F1 I3 K2 V1 (space group Immm) by DFT (PBEsol) → magnetic moment per atom 0.43 μB per atom
Ga1 Ni1 Ru1 Si1 (space group Pmmm), on the lattice of RuNiGaAl by WC → magnetic moment per atom 0.00 μB per atom